Computed values

RPBE on rescaled rev-vdW-DF2 geometries run on silver replacing one host atom in the outermost plane of the ruthenium (10-10) surface (remark: the same calculation in rev-vdW-DF2 missed its lab check on pure metals) finished: energy to replace one ruthenium atom with silver using the elemental solids as reservoirs = 0.07 eV, E_seg (vs. equivalent site 4.6 Å deep, negative when this site is preferred) = -1.72 eV
r2SCAN on HSE06 geometries run on diamond cubic Si in Fd-3m, Al on Si's site next to interstitial Fe, charge +1, spin 2, about Cs symmetry, nucleus: Si with 4 Si at 2.36 to 2.41 Å and 1 Fe at 2.73 Å, 2.73 Å from the atom with the most spin (remark: the isotropic part lacks core polarization) finished: ²⁹Si isotropic hyperfine coupling constant = -6.52 MHz, b(²⁹Si) (A∥ = a + 2b) = -1.33 MHz
PBEsol run on 4H-SiC, Cu_Si, 4H polytype, hexagonal (h) Si site, neutral, 3 unpaired electrons (remark: from a small supercell, whose images affect the defect strongly) finished: Cu–C distance to the 3 nearest C neighbors = 1.99 Å, Cu–C stretching force constant for the 3 nearest C neighbors = 5.1 eV/Å², Cu–C distance (4th nearest C atom) = 2.00 Å, k_stretch(Cu–C) for the 4th nearest C = 4.8 eV/Å²
HSE06 (relaxed in HSE06) run on single N-for-O substitution in amorphous-phase InGaZnO4, at an O site originally bonded to Ga at 1.89 Å, Zn at 2.02 Å, In at 2.18 Å (remark: a learned potential made the glass; not checked against measurements, and a related check on crystals missed; one site in one model) finished: energy change on filling the oxygen vacancy from ½N2 (charge 0 before and -1 after, Fermi level at the conduction band edge, negative if favourable) = -0.55 eV, energy change on filling the oxygen vacancy from ½N2 (charge +2 before and -1 after, Fermi level at the conduction band edge, negative if favourable) = -0.43 eV